## VTi₂MoSi₈ (space group P4/mmm)
DFT-r2SCAN results
electronic density of states near the Fermi level (within about 0.4 eV): 0.385 states/eV per atom

## HfTi₃Si₄ (space group Pmn2₁), -1.5% isotropic strain within the (001) plane
DFT-PBE results
remark: doubtful: the average over energy may be far from the value at the Fermi level itself, and can even change the other way
electronic density of states near the Fermi level (within about 0.4 eV): 0.346 states/eV per atom

## BaLaCuBO₅ (space group P4bm)
DFT-PBEsol results
electronic density of states near the Fermi level (within about 0.4 eV): 0.102 states/eV per atom

## Ta₅Nb₅Si₆ (space group I4̄), +2.4% isotropic strain within the (001) plane
AM05 results
electronic density of states near the Fermi level (within about 0.4 eV): 0.420 states/eV per atom

## TiVO₄ (space group P4̄2₁m), +1.5% isotropic strain within the (100) plane
DFT-PBEsol results
electronic density of states near the Fermi level (within about 0.4 eV): 0.396 states/eV per atom
degree of spin polarisation around EF: 86.96 %
largest atomic spin magnetic moment: 0.936 Bohr magnetons
avg. in-plane stress (+ = tension): 4.506 GPa

## Ti₃Mo₃Co₇ (space group R3m), +1.5% biaxial (112̄0) strain at constant perpendicular cell length
r2SCAN+rVV10 results
electronic density of states near the Fermi level (within about 0.4 eV): 1.314 states/eV per atom
strain energy per atom: 9.555 meV atom⁻¹
avg. in-plane stress (+ = tension): 7.849 GPa

## W₂TiVO₈ (space group Pmmm), +3% biaxial (001) strain at constant perpendicular cell length
PW91 results
remark: doubtful
electronic density of states near the Fermi level (within about 0.4 eV): 0.688 states/eV per atom

## Pb₂Si₆C₇Ge (space group P3m1), -3.6% isotropic strain within the (0001) plane
rev-vdW-DF2 results
electronic density of states near the Fermi level (within about 0.4 eV): 0.173 states/eV per atom
strain energy per atom: 40.12 meV atom⁻¹
avg. in-plane stress (+ = tension): -12.90 GPa

## Pb₃HfNb₂O₉ (space group Cmmm), +1% isotropic strain within the (001) plane
WC results
electronic density of states near the Fermi level (within about 0.4 eV): 0.312 states/eV per atom
strain energy per atom: 3.269 meV atom⁻¹
avg. in-plane stress (+ = tension): 3.692 GPa

## GeSi₇C₇Sn (space group P3m1), uniaxially strained by +0.5% along [0001]
DFT-PBEsol results
electronic density of states near the Fermi level (within about 0.4 eV): 0.141 states/eV per atom
strain energy per atom: 0.381 meV atom⁻¹
uniaxial normal stress (compression negative): 2.047 GPa

## W₂ZrN₃ (space group P3m1), cell parameters taken from W₂MoN₃
rVV10+SOC results
electronic density of states near the Fermi level (within about 0.4 eV): 0.474 states/eV per atom

## cubic CuCr₂O₄
DFT-PBEsol results
remark: doubtful
electronic density of states near the Fermi level (within about 0.4 eV): 0.514 states/eV per atom
degree of spin polarisation around EF: 98.23 %

## SrHfCo₂Ga₁₀ (space group Pmmm)
DFT (LDA) results
electronic density of states near the Fermi level (within about 0.4 eV): 0.319 states/eV per atom

## Hf2ZrNbO8 (space group P-4m2)
DFT-r2SCAN results
remark: doubtful
electronic density of states near the Fermi level (within about 0.4 eV): 0.257 states/eV per atom

## Hf₅S₆Se₂Te₂ (space group Cm)
r2SCAN+rVV10 results
remark: doubtful
electronic density of states near the Fermi level (within about 0.4 eV): 0.089 states/eV per atom

## W₂Re₂S₇Se (space group Pm)
DFT (LDA) results
electronic density of states near the Fermi level (within about 0.4 eV): 0.394 states/eV per atom

## Mo₃ReS₈ (space group Pmm2), uniaxially strained by +1.5% along [100]
optB88-vdW results
electronic density of states near the Fermi level (within about 0.4 eV): 0.255 states/eV per atom

## MnCoSn₄ (space group I422), +1.5% isotropic strain within the (110) plane
DFT-PBE results
remark: doubtful
electronic density of states near the Fermi level (within about 0.4 eV): 0.571 states/eV per atom
largest atomic spin magnetic moment: 2.731 Bohr magnetons
strain energy per atom: 4.565 meV atom⁻¹
avg. in-plane stress (+ = tension): 2.473 GPa

## In₁₀GaSn (space group C2)
DFT-PBEsol results
electronic density of states near the Fermi level (within about 0.4 eV): 0.469 states/eV per atom

## WFe₂ (space group P6₃/mmc)
DFT-PBE results
remark: doubtful
electronic density of states near the Fermi level (within about 0.4 eV): 1.128 states/eV per atom
degree of spin polarisation around EF: 8.05 %
largest atomic spin magnetic moment: 1.144 Bohr magnetons

## Ti₂V₂AlN₃ (space group P6₃mc)
DFT-r2SCAN results
electronic density of states near the Fermi level (within about 0.4 eV): 0.555 states/eV per atom

## CsW3O9 (space group P6/mmm), -1% uniaxial strain along [0001]
DFT-PBE results
electronic density of states near the Fermi level (within about 0.4 eV): 0.123 states/eV per atom

## ZrRuP (space group Pnma), +0.5% uniaxial strain along [001]
DFT-PBE results
electronic density of states near the Fermi level (within about 0.4 eV): 0.559 states/eV per atom

## PdAu₃Sn₂ (space group C2/m)
WC results
electronic density of states near the Fermi level (within about 0.4 eV): 0.392 states/eV per atom